First-principles data

Task: estimate the PET-MAD-S 1.6 (machine-learned potential) result for the tantalum niobium carbide TaNb2C3 (space group R32, No. 155) (under uniaxial strain of +3% in the [0001] direction).
Answer: E(ε) − E(0) 15.59 meV per atom and σ_uniaxial (tensile > 0) 13.26 GPa

Task: estimate the MACE-MPA-0 (machine-learned potential) result for Be5Hf (space group P6/mmm) (+1.5% shear strain between [1-100] and [0001]).
Answer: E(ε) − E(0) 0.984 meV per atom and stress in shear 2.063 GPa

Q: What does vdW-DF2 give for a nanosheet of cadmium iodide CdI2 (biaxial in-plane strain ε = +2%)?
A: The E(ε) − E(0) is 4.285 meV per atom and the average in-plane stress (tensile positive) is 0.571 N/m.

Q: What does MACE-MPA-0+D3(BJ) (machine-learned potential) give for the zirconium chloride ZrCl4 (space group P2/c, No. 13) (under uniaxial strain of -3% in the [010] direction)?
A: The E(ε) − E(0) is 1.562 meV per atom and the σ_uniaxial (tensile > 0) is -0.614 GPa.

Task: estimate the DFT-r2SCAN result for the cadmium copper oxide CdCu3O4 (space group Pm, No. 6) (ε_biax = +3.6% in the (001) plane) (remark: doubtful: it includes the strain energy of another functional's geometry).
Answer: E(ε) − E(0) 8.521 meV per atom

Q: What does optB88-vdW give for ordered Mg0.5Zn0.5O (space group P-4m2, No. 115) (ε_biax = -1.5% in the (001) plane)?
A: The E(ε) − E(0) is 1.544 meV per atom and the mean in-plane normal stress in the tension-positive convention is -1.423 GPa.

Task: estimate the PET-OMAD-S (machine-learned potential) result for SiGe (space group Pm) (+2% biaxial strain in the (001) plane).
Answer: E(ε) − E(0) 8.853 meV per atom and mean in-plane normal stress in the tension-positive convention 3.250 GPa

Task: estimate the DFT-PBEsol result for the potassium sodium titanium oxide KNaTiO3 (space group C2/c, No. 15) (ε = +3% along [010], all other strain components zero).
Answer: E(ε) − E(0) 3.364 meV per atom and σ_uniaxial (tensile > 0) 2.703 GPa

Task: estimate the PET-OMat-S (machine-learned potential) result for a nanosheet of NiSBr (uniaxial strain of +1.5% parallel to the shortest primitive vector).
Answer: E(ε) − E(0) 1.407 meV per atom and uniaxial stress (tension positive) 1.142 N/m

Task: estimate the DFT-PBE result for TaW4CN4 (space group P-6m2, No. 187) (ε_biax = +2% in the (0001) plane).
Answer: E(ε) − E(0) 17.06 meV per atom and mean in-plane normal stress in the tension-positive convention 12.64 GPa

Q: What does PET-MAD-S 1.6 (machine-learned potential) give for IrPt3Ge2Si2 (space group Pm, No. 6) (ε_biax = +2% in the (001) plane)?
A: The E(ε) − E(0) is 9.646 meV per atom and the mean in-plane normal stress in the tension-positive convention is 4.660 GPa.

Task: estimate the GFN1-xTB (tight binding) result for Sn (space group P63/mmc, No. 194) (+1.6% (11-20) biaxial strain, out-of-plane dimension fixed).
Answer: E(ε) − E(0) 7.079 meV per atom and mean in-plane normal stress in the tension-positive convention 1.972 GPa